Simulation summary

Crystal, Space group, Case, Method, Remark, Result
monoclinic hafnium(IV) oxide, -, "interstitial copper neighboring hafnium-site lutetium (Cuᵢ–Lu_Hf), charge -1, spin 1/2, about C1 symmetry, nucleus: Hf with 7 O at 2.08 to 2.30 Å and 1 Cu at 2.59 Å, 2.59 Å from the atom with the most spin", HSE06, this charge is never the stable one, Voronoi spin population of the atom 0.167 electrons; s-orbital spin population in the atom's PAW sphere 0.002 electrons; integrated p spin density inside the atomic PAW sphere 0.005 electrons; integrated d spin density inside the atomic PAW sphere 0.147 electrons
4H-carborundum, "P6₃mc, #186", "silicon-site rhenium (Re_Si), 4H polytype, charge +2, spin 1/2, on the quasi-cubic site of Si, about C1 symmetry, nucleus: Si with 4 C at 1.86 to 1.93 Å, 3.11 Å from the atom with the most spin", DD-PBE0 on HSE06 geometries, -, Voronoi spin population of the atom 0.014 electrons